## La2TiO5 (001) deposited on Si (110)
r2SCAN+rVV10 results
interfacial work of separation: 1.84 J/m^2
minimum distance across the interface d_min: 1.68 Å
interfacial dipole: -2.76 eV

## Amm2 KNbO3(010) on F-43m InP(110)
r2SCAN+rVV10 results
interfacial work of separation: 0.884 J/m^2
minimum distance across the interface d_min: 2.24 Å
interfacial dipole: -1.30 eV

## R-3m BaSiF6(10-10) on C2/c BiVO4(010)
r2SCAN+rVV10 results
interfacial work of separation: 0.509 J/m^2
minimum distance across the interface d_min: 2.58 Å
interfacial dipole: -0.231 eV

## bcc W (111) deposited on Mo2N (100), fit 2
r2SCAN+rVV10 results
interfacial work of separation: 4.23 J/m^2
minimum distance across the interface d_min: 2.03 Å
junction contact potential: 0.248 eV